Calculated properties

aqueous-phase [FeCl2(H2O)4], OC-6 geometry, quintet
functional: ωB97M-V/SMD//B3LYP-D4 with no outer waters
intrinsic atomic orbital (IAO) charge of the Fe atom: 1.35 e
IAO charge per coordinated Cl (avg.): -0.80 e
average H2O ligand charge (IAO): 0.06 e
most positive H atomic charge (IAO): 0.427 e
N_α − N_β on Fe: 3.77

Fe(C3H11N2)(OH)(H2O)4³⁺ (aq), octahedral, sextet, ligand bound by 1 amine N, protonated at amine N; ligand, in any protonation state: 1,3-diaminopropane
functional: ωB97M-V/SMD//B3LYP-D4 with no outer waters
intrinsic atomic orbital (IAO) charge of the Fe atom: 1.89 e
intrinsic atomic orbital charge on the 1,3-diaminopropane ligand: 1.19 e
average H2O ligand charge (IAO): 0.12 e
hydroxo ligand charge q(OH) from IAO population analysis: -0.55 e
most positive H atomic charge (IAO): 0.448 e
N_α − N_β on Fe: 4.29

monocation [Fe(NH3)3(OH)(H2O)]⁺ in water solution, trigonal bipyramidal, quintet
functional: ωB97M-V/SMD//B3LYP-D4 with no outer waters
intrinsic atomic orbital (IAO) charge of the Fe atom: 1.36 e
mean IAO partial charge per coordinated ammonia molecule: 0.12 e
hydroxo ligand charge q(OH) from IAO population analysis: -0.77 e
intrinsic atomic orbital (IAO) charge of the aqua ligand: 0.06 e
most positive H atomic charge (IAO): 0.424 e
N_α − N_β on Fe: 3.75

monocation [Fe(S2O3)(H2O)5]⁺ in water solution, octahedral, sextet, ligand bound by 1 S; ligand, in any protonation state: thiosulfate
functional: ωB97M-V/SMD//B3LYP-D4 with no outer waters
intrinsic atomic orbital (IAO) charge of the Fe atom: 1.81 e
partial charge of the coordinated S2O3 group in the intrinsic atomic orbital basis: -1.32 e
average H2O ligand charge (IAO): 0.10 e
most positive H atomic charge (IAO): 0.449 e
N_α − N_β on Fe: 4.26